Computed values

gaseous SiH3(OPh)⁻, doublet, anion of: (phenoxy)silane by ωB97X-D3(BJ) (remark: the ion is at best metastable) => θ_max(H–Si–O) 165 deg